Within r²SCAN+rVV10, the etch step (*Ge)(*Si)SiCl2 + HCl(g) → (*Ge)SiCl3 + *SiH (HCl breaking the Si-Si back bond; once the site has reacted with 1 Cl2; Ge in place of one of the site's Si neighbours) on Si(100)-(2×1):Cl with one Cl per dimer atom (lateral cell size: 1.18 nm²) (remark: not checked against measurements; includes the strain of a crowded layer) is found to have an adsorption energy before reaction (negative if bound) of -0.17 eV and a reaction energy (from the separated reactants to the product) of -0.23 eV.